Computed values

formula, system, method, remark, quadrupole coupling C_Q of ⁶⁷Zn [MHz]
amorphous InGaZnO4 (cooled at 270 K/ps), "Zn atom (bonded to 3 O and 1 H; to 4 O without the defect; 1.72 Å from the defect) at an O vacancy holding one H (charge -1; as H on metal; the missing O was bonded to 2 In and 2 Zn; nearest metals Zn at 1.7 Å, Zn at 1.9 Å, In at 2.7 Å, In at 2.7 Å and Ga at 3.2 Å)", LAK on r²SCAN geometries, "such values missed their lab check; a learned potential made the glass; metals trap two of the electrons, and in HSE06 such forms are almost never as stable as charge +1; includes a lasting rearrangement of the glass", 28.8